Computed values

Tl2HCl (P4/mmm) | LDA (remark: without LO-TO splitting) | highest phonon wavenumber at q = 0 (without LO–TO splitting): 153 cm-1